Computed values

Q: What does optPBE-vdW give for ScAg3Zn2 (P63/mmc, hexagonal) (remark: doubtful: it includes the strain energy of another functional's geometry)?
A: The ΔE_f is -0.16 eV/atom.

Task: estimate the DFT (r2SCAN) result for a neutral zinc antisite on the aluminum site (ZnAl) in BaZn2Al (R-3m, rhombohedral) (32-site supercell, all Δμ = 0 relative to the elemental phases).
Answer: defect formation energy 0.00 eV

Task: estimate the mBJ result for a neutral silicon antisite on the germanium site (SiGe) (site 5 of 5) in SiGe5N8 (Pm, monoclinic) (28 atoms per supercell).
Answer: calculated maximum gap around the Fermi energy 3.969 eV and calculated occupied-unoccupied gap 3.969 eV

Q: What does hybrid DFT (HSE06) give for the (0 0 1) surface of Sc2NO (C2/c, monoclinic) (film 4.4 angstroms in thickness)?
A: The DOS within ~0.2 eV of E_F is 0.455 states/eV per atom.

Task: estimate the r2SCAN+D3(BJ)-ATM result for ScHCl (R-3m).
Answer: DOS within ~0.4 eV of E_F 0.247 states/eV per atom

Q: What does DFT (PBEsol) give for antimony on the germanium site (SbGe) (site 2 of 2) in Pd2Ge (P31m, trigonal) (1 of 9 replaced)?
A: The energy of substitution is 0.33 eV.

Task: estimate the DFT (PBEsol) result for the (0 1 0) surface of K2PdF3Br (Amm2, orthorhombic) (film 14.8 angstroms in thickness).
Answer: surface energy 0.38 J m-2

Q: What does DFT (PBEsol) give for gold on the titanium site (AuTi) in antiferrodistortive SrTiO3 (1 of 8 replaced) (remark: doubtful)?
A: The total spin moment m_s of the cell is 0.111 μB and the highest spin moment of any atom is 0.043 μB.